Relaxed structures from a DFT study of an ordered monolayer of the sulfonic acid C12H26O3S (R-SO3H → RSO3* + H*, R = dodecyl, H* on a surface anion) on bare rutile SnO2(110)

They can include metastable forms, forms that only their symmetry keeps from distorting, and reference structures, such as a clean host or a free molecule. Many lattices were held, and may come from another functional. Learned potentials proposed many of the starting structures, and made any amorphous part.

A slab (12 C, 26 H, 35 O, 1 S and 16 Sn atoms), relaxed in rev-vdW-DF2 with the first 24 atoms held:
90
Lattice="5.2423 3.6658 0 -3.8451 5.4987 0 0 0 48" pbc="T T F"
O 0.697 4.582 1
O 3.318 6.415 1
Sn -0.614 3.666 2.164
Sn 2.007 5.498 2.164
O 0.594 1.937 2.285
O 3.216 3.77 2.285
O -1.823 5.394 2.286
O 0.799 7.226 2.286
Sn 2.619 1.833 2.57
Sn 5.24 3.666 2.57
O 0.697 4.582 3.616
O 3.318 6.415 3.616
O 2.619 1.833 4.556
O 5.24 3.666 4.556
Sn 0.696 4.582 5.634
Sn 3.317 6.415 5.634
O 0.139 2.589 5.745
O 2.76 4.421 5.745
O -1.367 4.743 5.744
O 1.254 6.576 5.744
Sn 1.308 0.917 5.898
Sn 3.93 2.749 5.898
O 2.619 1.833 7.166
O 5.24 3.666 7.166
O -1.908 2.743 7.771
O 0.694 4.566 7.765
Sn -0.61 3.66 9.107
Sn 2.008 5.493 9.067
O 0.574 1.982 9.219
O 3.178 3.807 9.191
O -1.784 5.345 9.191
O 0.831 7.172 9.152
Sn 1.395 9.157 9.237
Sn -1.215 7.323 9.279
O 0.704 4.61 10.431
O 3.292 6.406 10.443
O 1.386 9.111 11.264
O -1.16 7.299 11.374
O 0.158 2.586 12.406
Sn 0.692 4.567 12.491
O -1.353 4.715 12.527
Sn 3.338 6.388 12.512
Sn -2.568 6.375 12.62
O 2.736 4.416 12.659
O 1.28 6.519 12.734
Sn 0.142 8.257 12.716
O -3.805 5.504 13.946
O -1.239 7.299 14.036
O -1.514 2.734 14.623
H 2.179 2.35 14.73
O 0.455 4.304 14.66
S -0.531 3.493 15.481
H -1.945 5.328 15.543
C -1.567 4.662 16.335
O 0.174 2.631 16.398
H 2.053 6.9 16.389
H 4.995 3.726 16.513
H -0.905 5.23 17.009
C -2.732 3.983 17.06
C 1.46 8.698 17.432
H 2.681 4.145 17.502
H -0.227 7.343 17.471
H -2.367 3.446 17.953
H -3.33 5.802 18.085
C 0.232 8.113 18.124
C 3.037 3.687 18.447
H 1.323 2.388 18.657
H 0.538 4.785 18.658
H 3.526 4.504 19.013
H 0.53 7.59 19.054
C 1.841 3.169 19.242
C 0.85 4.276 19.591
H -0.883 2.992 19.744
H -1.696 5.377 19.682
H 2.195 2.687 20.172
H 1.362 5.049 20.198
C -0.388 3.785 20.339
H -0.11 0.47 20.643
C -1.387 4.902 20.634
H 2.126 7.28 20.831
H -0.883 5.698 21.215
H -0.08 3.304 21.287
C -2.63 4.438 21.391
C -3.645 5.558 21.621
H -0.135 7.929 21.897
H 0.694 0.893 22.155
C 4.211 3.272 22.404
H -2.328 4.006 22.365
H 3.474 4.084 22.512
H 0.642 8.429 23.415

A slab (12 C, 26 H, 35 O, 1 S and 16 Sn atoms), relaxed in rev-vdW-DF2 with the first 24 atoms held:
90
Lattice="5.2423 3.6658 0 -3.8451 5.4987 0 0 0 48" pbc="T T F"
O 0.697 4.582 1
O 3.318 6.415 1
Sn -0.614 3.666 2.164
Sn 2.007 5.498 2.164
O 0.594 1.937 2.285
O 3.216 3.77 2.285
O -1.823 5.394 2.286
O 0.799 7.226 2.286
Sn 2.619 1.833 2.57
Sn 5.24 3.666 2.57
O 0.697 4.582 3.616
O 3.318 6.415 3.616
O 2.619 1.833 4.556
O 5.24 3.666 4.556
Sn 0.696 4.582 5.634
Sn 3.317 6.415 5.634
O 0.139 2.589 5.745
O 2.76 4.421 5.745
O -1.367 4.743 5.744
O 1.254 6.576 5.744
Sn 1.308 0.917 5.898
Sn 3.93 2.749 5.898
O 2.619 1.833 7.166
O 5.24 3.666 7.166
O -1.905 2.737 7.767
O 0.698 4.56 7.771
Sn -0.608 3.658 9.108
Sn 2.01 5.491 9.068
O 0.842 7.177 9.137
O 0.564 1.971 9.225
O 3.189 3.813 9.203
O -1.793 5.335 9.177
Sn -1.215 7.32 9.238
Sn 1.398 9.15 9.278
O 3.286 6.417 10.428
O 0.699 4.62 10.45
O -1.147 7.27 11.263
O 1.402 9.082 11.367
O 0.16 2.576 12.372
Sn -1.892 2.714 12.48
Sn 0.703 4.561 12.53
O 2.762 4.419 12.637
O -1.366 4.691 12.571
Sn -2.49 6.417 12.622
Sn 0.057 8.18 12.714
O 1.316 6.526 12.766
O -1.257 7.293 13.945
O 0.004 0.018 14.031
H -0.435 0.681 14.615
O -1.415 2.646 14.621
O 0.474 4.31 14.677
S -0.479 3.473 15.495
H -1.793 5.409 15.618
H 1.928 7.086 16.126
O 0.2 2.617 16.432
C -1.537 4.626 16.351
H -0.077 0.265 16.888
C 2.473 7.601 16.937
H -0.89 5.075 17.124
H -0.246 7.453 17.269
C 1.547 8.619 17.603
H 2.784 6.828 17.663
H 2.817 4.225 17.775
C 0.238 8.007 18.098
H -3.174 5.442 18.447
H 1.339 2.341 18.549
C 3.114 3.57 18.619
H 0.654 4.744 18.893
H 0.448 7.268 18.896
C 1.859 2.994 19.271
H 3.638 4.22 19.346
H -0.914 2.915 19.615
C 0.902 4.083 19.749
H -1.542 5.339 19.987
H 2.148 2.358 20.129
C -0.392 3.548 20.36
H 1.418 4.727 20.488
H 2.08 7.185 20.683
C -1.327 4.659 20.835
H 0.051 0.424 20.958
H -0.15 2.881 21.21
C -2.645 4.159 21.424
H -0.802 5.278 21.589
C -3.575 5.299 21.844
H -0.183 7.812 21.78
H -2.437 3.508 22.296
C 4.204 2.984 22.468
H -3.043 5.958 22.555
H 3.535 3.827 22.709
H 0.545 7.923 23.399
